Calculated properties

When ordered Sn0.375Si0.125Ge0.5 [P3m1] is calculated with GGA-PBEsol, the density of states within about 0.2 eV of the Fermi level is 0.184 states/eV per atom.
We ran HSE06@PBE on CaSrNCl [R3m] (+2.4% biaxial strain in the (0001) plane) and found that its computed smallest direct gap is 3.318 eV.
We ran PET-OMAD-S (machine-learned potential) on Ag5CdPb2 [Pmm2] and found that its bulk modulus is 66 GPa.
When yttrium chromite (YCrO3) [R3c] is calculated with revPBE, the hole mass (harmonic mean over directions) is 6.038 m_e and the largest spin moment on one atom is 2.566 μB. Experimentally, YCrO3 (Pnma) has an ordered moment of 2.96 μB (for Cr, 4.2 K).
We ran PBEsol+SOC on SnNi2Li [Fm-3m] (+1% biaxial strain in the (110) plane) and found that its density of states within about 0.2 eV of the Fermi level is 0.650 states/eV per atom and its mean Fermi velocity is 5.083 10⁵ m/s.
When NiAu [R-3m] is calculated with GGA-PBE, the volume is 14.7 Å³ per atom.
When 2H delafossite silver aluminate (+0.5% biaxial strain in the (0001) plane) is calculated with PBEsol+D3(BJ) (remark: doubtful), the hole mass (harmonic mean over directions) is 2.300 m_e.
We ran GGA-PBEsol on Pb5C4Ge [R3m] and found that its formation energy is 1.33 eV per atom.
When bismuth selenide (Bi2Se3) [Pnma] (at 3 GPa) is calculated with r2SCAN+rVV10, the mean electron effective mass is 0.28 electron masses. In experiments on Bi2Se3 (trigonal, R-3m) at ambient pressure, the electron mass is 0.15 m_e (density-of-states).
When Sn3HfO8 [P2/m] (-1.2% biaxial strain in the (001) plane) is calculated with GGA-PBE, the volume is 12.6 Å³ per atom.
We ran GFN1-xTB (tight binding) on ordered Ge0.7Si0.3 [R3m] (+4.5% uniaxial strain along [0001], other dimensions held) (remark: doubtful: the gap is so narrow that the bands may be crossed or inverted) and found that its computed band gap is 0.13 eV.
When Fe5Mn3 [Cmm2] (at 6 GPa) is calculated with GGA-PBEsol, the density of states within about 0.2 eV of the Fermi level is 1.298 states/eV per atom, the spin polarisation near the Fermi level is 41.48 % and the largest spin moment on one atom is 2.105 μB.
When AgCo [P-6m2] (-3.6% uniaxial strain along [1-100]) is calculated with WC, the net magnetic moment is 0.86 μB per atom.
We ran GGA-PBE on CoIn2Ni [P4/mmm] and found that its net magnetic moment is 0.23 μB per atom.
When Ga6Hf2C [Fm-3m] is calculated with r2SCAN+SOC (remark: doubtful: it includes the strain energy of another functional's geometry), the formation energy is 0.23 eV per atom.
When Zr2HfS6 [P-3m1] is calculated with r2SCAN+D3(BJ), the formation energy is -1.88 eV per atom.